Compound & Method & D_calc [g/cm³] & E_compound − E_competing phases [meV/atom] & E_coh per atom [eV per atom] \\
\hline
Ni-diopside (NiCaSi2O6) & r²SCAN & 3.82 & -10 & 6.10 \\